Within GW (G0W0 from r²SCAN), Rb2O2 [Immm] (start: r²SCAN) is found to have a computed band gap of 4.6 eV.
AsCl5 [No. 59] was studied in r²SCANh, where its formation energy equals -0.6 eV/atom.
Within r2SCAN meta-GGA, SrCdAsH [No. 156] is found to have a largest coupling k² of a plate's longitudinal thickness vibration of 19.0 %, a largest longitudinal piezoelectric strain coefficient d of 34.8 pC/N, a largest longitudinal piezoelectric stress coefficient of 1.34 C/m², a largest transverse coefficient e31,f of a clamped film of 0.77 C/m², a largest longitudinal piezoelectric voltage coefficient g of 162.0 mV m/N and a largest harvesting figure e31,f²/ε of 3.6 GPa.
Within DFT (PBEsol), Th4Si3Te2 [P-3m1] is found to have a bulk modulus of 89 GPa.
SnAsBr [P-3m1] was studied in optB88-vdW, where its density equals 4.64 g/cm³.
Y2Th5O13 [R3m] was studied in r2SCAN meta-GGA, where its density equals 8.60 g/cm³, its energy above competing phases equals 63 meV/atom and its cohesive energy equals 7.79 eV/atom.
KAlGe2O6 [No. 162] was studied in HSE06+D3, where its magnetic moment equals 0.0 μB/atom.
Within r2SCAN meta-GGA, NaBiO2 [No. 15] is found to have an electronic permittivity of 4.76, a lowest optical vibration of 75 cm⁻¹, a highest vibration at Γ, with the longitudinal shift of 590 cm⁻¹ and a frequency of Na in step with its own copies of 177 cm⁻¹.
Within Boltzmann equation in PET-MAD (on a structure that the potential relaxed and DFT didn't), ZrPtGe [No. 216] (temperature: 300) is found to have a mean lattice thermal conductivity at 300 K by the Boltzmann equation in a learned potential of 13.10 W/(m K), a lattice thermal conductivity in its best direction at 300 K by the Boltzmann equation in a learned potential of 13.10 W/(m K), a lattice thermal conductivity in its worst direction at 300 K by the Boltzmann equation in a learned potential of 13.1 W/(m K), a ratio of the best direction's lattice thermal conductivity to the worst's at 300 K by the Boltzmann equation in a learned potential of 1.00, a mean lattice thermal conductivity with one isotope of each element at 300 K by the Boltzmann equation in a learned potential of 13.60 W/(m K) and a mean width of the phonons, as a share of their frequency, at 300 K by the Boltzmann equation in a learned potential of 0.6 %.
AlBN2 [No. 166] was studied in HSE06 hybrid DFT, where its magnetic moment equals 0.0 μB/atom.
Rh2BeSi2 [No. 164] was studied in r2SCAN meta-GGA, where its volume equals 13 Å³/atom.
Within r²SCAN+rVV10 with independent particles and HSE06's gap, at long wavelengths, SrTiCl6 [No. 84] is found to have a long-wave birefringence by independent particles of 0.031 and a long-wave refractive index by independent particles of 1.93.
fergusonite YNbO4 was studied in HSE06 hybrid DFT, where its computed band gap equals 5.2 eV. Experiment gives it an optical gap of 4.4 eV (luminescence excitation spectrum).
Within r2SCAN meta-GGA, Pt2Au [No. 186] is found to have a magnetic moment of 0.0 μB/atom.
Within r²SCAN+rVV10, HfTaSe [No. 129] is found to have a formation energy of -0.9 eV/atom.
Within r2SCAN meta-GGA, MgBeSi [No. 194] is found to have a resistivity at 300 K of a square wire 8 nm wide in r2SCAN of 39.6 μΩ cm.
TlCrSe2 [No. 166] was studied in HSE06 hybrid DFT, where its computed band gap equals 0.0 eV.
LuIr2Be2 [No. 139] (wavelength: 633, thickness: 10) was studied in DFT (PBEsol), where its yellowness b* equals 1, its chroma C* equals 3, its share of sunlight that a flat surface absorbs equals 40 %, its transmittance of daylight through a film 10 nm thick equals 13 %, its width of the hyperbolic range of photon energy equals 0.00 eV and its contrast of the reflectance between polarisations at 633 nm equals 3 points.
V7CrB8P4 [No. 187] was studied in r2SCAN meta-GGA, where its resistivity at 300 K of a square wire 8 nm wide in r2SCAN equals 25.6 μΩ cm.
BaCu6P2 [P4/mmm] was studied in r2SCAN meta-GGA, where its share of sunlight that a flat surface absorbs equals 50 %, its plasmonic quality −ε1/ε2 at 800 nm equals 0.00, its reflectance at 800 nm equals 46 %, its transmittance of daylight through a film 10 nm thick equals 36 %, its contrast of the reflectance between polarisations at 800 nm equals 13 points and its ratio of the second-greatest to the greatest of the three principal plasma energies equals 1.
Within r²SCAN+rVV10, CsAsO2 [No. 19] is found to have a field gradient Vzz at As of -31.04 10²¹ V/m², an asymmetry η of the gradient at As of 0.39, a quadrupole resonance frequency of ⁷⁵As of 119.7 MHz and a quadrupole coupling of ⁷⁵As of 233.4 MHz.
HgZn4Cl6 [P-4m2] was studied in r2SCAN meta-GGA, where its volume equals 26 Å³/atom.
Within r2SCAN meta-GGA, NaZnVO4 [I-4] is found to have a magnetic moment of 0.0 μB/atom.
TaRe2Al [No. 225] was studied in r2SCAN meta-GGA, where its formation energy equals -0.3 eV/atom.
Within optB86b-vdW, NbS2ICl [No. 2] is found to have a magnetic moment of 0.0 μB/atom.
Sb2S3 [No. 11] was studied in r²SCAN, of the electrons alone, at long wavelengths, where its refractive index equals 3.092 and its birefringence equals 0.807. When Sb2S3 (Pnma) is measured, the refractive index is 3.308 (at 1550 nm, crystalline state, ellipsometry). When Sb2S3 (stibnite, Pnma) is measured, the size of the birefringence is 0.61 (single crystal, at 610 nm, difference of two measured principal indices).
TlSr2SbO6 [R3] was studied in HSE06 hybrid DFT, where its computed band gap equals 3.3 eV.
HgTaS2 [Pmc21] (wavelength: 1425, thickness: 10) was studied in r²SCAN, from the optical spectrum, where its plasma energy of the free electrons equals 3.35 eV.
Na3TaTe4 [No. 217] was studied in r²SCAN+rVV10, where its lowest optical vibration equals 61 cm⁻¹, its highest vibration at Γ, with the longitudinal shift equals 222 cm⁻¹ and its frequency of Na in step with its own copies equals 109 cm⁻¹.
Within r²SCAN+rVV10, In2Po [P-3m1] is found to have a volume of 32 Å³/atom.
Within r2SCAN meta-GGA, TlP2N3F2 [No. 43] is found to have a magnetic moment of 0.0 μB/atom.
Ca3CdAl6O12 [No. 160] was studied in r2SCAN meta-GGA, where its volume equals 16 Å³/atom.